Computed values

[DFT (r2SCAN)] Sc2Co5B4 (#69) (remark: metallic, and in good metals electrons carry most of the heat): ratio of bulk modulus to shear modulus = 1.75, longitudinal speed of sound = 7.74 km s⁻¹, transverse wave speed c_T = 4.40 km s⁻¹, Debye-averaged speed of sound = 4.89 km s⁻¹, Debye temperature (Θ_D) = 669 K, minimum lattice thermal conductivity κ_min = 1.9 W m-1 K-1
[r2SCAN+U] Tl4MgNi4O12 (#1): nearest-neighbour Ni–O distance = 1.85 Å, nearest-neighbour Mg–O distance = 1.95 Å, nearest-neighbour Tl–O distance = 2.13 Å
[r2SCAN+rVV10] CsHgAuSe2 (#67): electric field gradient V_zz at Cs = -1.28 ×10²¹ V/m², Cs quadrupolar asymmetry parameter η_Q = 0.29, magnitude of C_Q(Cs) = 0.106 MHz, highest nuclear quadrupole resonance frequency of cesium = 0.022 MHz, electric field gradient V_zz at Se = 4.93 ×10²¹ V/m², Se quadrupolar asymmetry parameter η_Q = 0.97
[r2SCAN+U] K2PbCoO4 (#82): m* of holes parallel to the (001) plane = 1.7 m_0, m_h* along c = 12 m_0
[DFT (r2SCAN)] CoPt3 (#123): nearest-neighbour Co–Pt distance = 2.63 Å, Pt–Pt nearest-neighbor distance = 2.72 Å
[DFT (r2SCAN)] La4IrSn2 (#12): worst-axis ρ_0λ = 30.7 ×10⁻¹⁶ Ω m²
[DFT (r2SCAN)] TiMnCo (#74): saturation magnetization = 0.87 T, P(E_F) = -7 %
[r2SCAN+U+rVV10] LiBiMnBr6 (#163): electron effective mass m* = 1.10 m_0
[r2SCAN+rVV10] Ba7SbSe5 (#63): elastic constant C44 = 14.6 GPa, elastic constant C55 = 19.4 GPa, elastic constant C66 = 29.1 GPa
[DFT (r2SCAN)] Ti2FeIr (#225): titanium site moment = -0.42 μB, iron site moment = 1.97 μB, iridium site moment = 0.19 μB
[r2SCAN+rVV10] C3H8Cl5N2NaO2Os (#2): ⟨q_Bader⟩(Na) = 0.89 e, ⟨q_Bader⟩(Os) = 1.59 e, ⟨q_Bader⟩(C) = 0.31 e, ⟨q_Bader⟩(O) = -1.24 e, ⟨q_Bader⟩(N) = -0.81 e, ⟨q_Bader⟩(H) = 0.42 e
[r2SCAN+rVV10 shifted to the HSE06 gap] PaSnSe3 (#11): real part of the refractive index at 589 nm with the electric field 40° off the b axis = 2.69, refractive index at 25° from [001] at a wavelength of 589 nm = 2.81, refractive index at 589 nm for light polarized at 54° to a = 2.92
[DFT (r2SCAN)] Sr2CuGaO3S (#129): ∂E_g/∂p = 89.2 meV/GPa, calculated volumetric deformation potential of the energy gap = -9.15 eV, calculated derivative of the smallest direct gap with respect to ln V = -9.15 eV, K = 103 GPa
[r2SCAN with spin–orbit coupling] CaLaNS (#160): VB spin splitting = 98 meV, conduction-band spin splitting = 0.00 meV
[r2SCAN+U+rVV10] Rb2FeBr4 (#2): avg. spin mag. moment per Fe (own + induced) = 4 μB
[r2SCAN+rVV10] C4H12F3FeN2O4S (#2): ratio of bulk modulus to shear modulus = 1.97, longitudinal speed of sound = 4.79 km s⁻¹, transverse wave speed c_T = 2.64 km s⁻¹, Debye-averaged speed of sound = 2.94 km s⁻¹, Debye temperature (Θ_D) = 433 K, minimum lattice thermal conductivity κ_min = 1.4 W m-1 K-1
[DFT (r2SCAN)] MgPt2 (#12): bulk elastic modulus = 179 GPa
[hybrid DFT (HSE06)] Mo4O4(PO4)5 (#9): maximum absolute site-projected moment within Mo spheres = 0.41 μB
[r2SCAN+rVV10] C13H19NO7 (P21): calculated minimum direct energy gap = 3.83 eV
[DFT (r2SCAN)] Ca2PdGe (#11): ⟨q_Bader⟩(Ca) = 1.36 e, ⟨q_Bader⟩(Pd) = -1.34 e, ⟨q_Bader⟩(Ge) = -1.38 e
[DFT (r2SCAN)] Sr2CuAu3Sn4 (#115): crystallographic density D_x = 8.85 g/cc
[r2SCAN+rVV10] MgCdPo2 (#160): ⟨q_Bader⟩(Mg) = 1.56 e, ⟨q_Bader⟩(Cd) = 0.50 e, ⟨q_Bader⟩(Po) = -1.03 e
[r2SCAN+U] quadruple perovskite EuCu3Mn4O12 (remark: metallic, and in good metals electrons carry most of the heat): ratio of bulk modulus to shear modulus = 2.09, longitudinal speed of sound = 7.33 km s⁻¹, transverse wave speed c_T = 3.96 km s⁻¹, Debye-averaged speed of sound = 4.42 km s⁻¹, Debye temperature (Θ_D) = 619 K, minimum lattice thermal conductivity κ_min = 1.9 W m-1 K-1
[DFT (r2SCAN)] Ta2BC (#63): average Bader volume of Ta = 12.1 Å³, average Bader volume of B = 9.8 Å³, average Bader volume of C = 11.3 Å³